{"compound": "SrNiAuCd", "space_group": "R3m", "system": "+4.5% biaxial strain in the (11-20) plane, other dimensions held", "method": "DFT (PBEsol)", "DOS within ~0.2 eV of EF [states/eV per atom]": 0.518, "average electron speed at the Fermi level [10⁵ m/s]": 5.216, "E_strained − E_unstrained [meV per atom]": 28.50, "mean in-plane stress σ∥ (positive = tensile) [GPa]": 4.052}
{"compound": "HgP2", "space_group": "Pna21", "system": "+1.5% uniaxial strain along [001]", "method": "r2SCAN meta-GGA", "theoretical band gap [eV]": 1.4}
{"compound": "hexagonal ZrPdGa", "space_group": "#187", "method": "PET-OMat-S (machine-learned potential)", "average volume per atom [A^3/atom]": 17}
{"compound": "rhombohedral TaTi₂N₃", "space_group": "#155", "method": "PET-OMat-S (machine-learned potential)", "remark": "without LO-TO splitting", "maximum zone-center phonon frequency (no LO-TO splitting) [1/cm]": 591}
{"compound": "Rb2NaIrO6", "space_group": "Fm-3m", "method": "DFT-LDA", "average volume per atom [A^3/atom]": 14}
{"compound": "trigonal Hf₂SnS₃Se₃", "space_group": "#156", "method": "vdW-DF-C09", "remark": "doubtful: it includes the strain energy of another functional's geometry", "ΔHf [eV/atom]": -1.2}
{"compound": "monoclinic Pb₅Se₄Te", "space_group": "#12", "system": "uniaxial strain ∥ [001]: +1.5%, transverse dimensions constant", "method": "HSE06 hybrid DFT", "remark": "without LO-TO splitting", "maximum zone-center phonon frequency (no LO-TO splitting) [1/cm]": 132}
{"compound": "orthorhombic TiIrPtNi", "space_group": "#47", "method": "DFT (PBEsol)", "bulk elastic modulus [GPa]": 268}
{"compound": "1T-VSe₂", "system": "+1% axial strain in the [0001] direction", "method": "r²SCAN+D3(BJ)", "net magnetization [μB/atom]": 0.4}
{"compound": "tetragonal Sr₄SSe₃", "space_group": "#123", "method": "DFT (PBEsol)", "theoretical band gap [eV]": 2.1}
{"compound": "MgCuAl", "space_group": "I4mm", "method": "r2SCAN meta-GGA", "average volume per atom [A^3/atom]": 16}
{"compound": "tetragonal BaCuGaSi₂", "space_group": "#119", "method": "HISS", "average volume per atom [A^3/atom]": 20}
{"compound": "cubic IrSb₂", "space_group": "#225", "method": "MACE-MPA-0 (machine-learned potential)", "remark": "without LO-TO splitting", "maximum zone-center phonon frequency (no LO-TO splitting) [1/cm]": 138}
{"compound": "tetragonal Y₂ScInN₄", "space_group": "#99", "system": "(001) in-plane biaxial strain of +1%", "method": "SCAN", "average volume per atom [A^3/atom]": 14}
{"compound": "hexagonal close-packed Ni", "system": "+4.5% [11̄00]/[112̄0] shear strain", "method": "MGGAC", "net magnetization [μB/atom]": 0.7, "observed": "unstrained Ni (fcc, Fm-3m): saturation moment per atom = 0.6 μB"}
{"compound": "tetragonal Rb₃ReO₄", "space_group": "#121", "system": "fixed Cs₃ReO₄ cell", "method": "r2SCAN meta-GGA", "remark": "doubtful: two programs disagree under PBEsol", "signed birefringence (nε − nω)": -0.036}